{"formula": "orthorhombic B2Os", "case": "B-site C (C_B), 25% C-doped", "xc": "DFT-r2SCAN", "a-axis lattice constant [Å]": 2.815, "lattice parameter b [Å]": 4.814, "unit cell dimension c [Å]": 4.214, "average bond length at the dopant site (3 nearest neighbors) [Å]": 1.595, "atomic volume change ΔΩ/Ω_0 [%]": -0.427}